First-principles data

crystal, case, method, remark, result
clean ruthenium (0001) surface, "reaction C3H8ClSi* + H2O → SiMe3Cl + OH* at a full inhibitor layer of chlorotrimethylsilane (bound by SiMe3Cl → SiC3H8Cl* + ½ H2; 2.5 per nm²), 1.57 nm² cell, gas at 10 Pa", transition-state theory on r2SCAN+rVV10, this method missed its lab check on layers' densities and losses; a barrierless path may exist; a higher saddle may lie on the way; other bonds change too; some of the layer's molecules broke further as it was packed, log10 of the reverse rate constant in s⁻¹ (250 °C) 3.1; log10 of the reaction probability per collision (250 °C) -1.6
clean tungsten (110) surface, "reaction MoCp2H2 → MoH(C5H5)2* + H* (MoCp2H2 = bis(cyclopentadienyl)dihydridomolybdenum) at a full inhibitor layer of aniline (bound by aniline → C6H6N* + ½ H2; 2.7 per nm²), 1.48 nm² cell, gas at 10 Pa", transition-state theory on r2SCAN+rVV10, "not checked against measurements; a higher saddle may lie on the way; a spectator ligand has slipped on or left its metal; from a constrained structure, not a true saddle; other bonds change too; the inhibitors move aside, over an unknown barrier; the top may be a constrained point on the way into the layer; with estimated vibrations", log10 of the reverse rate constant in s⁻¹ (250 °C) 12.4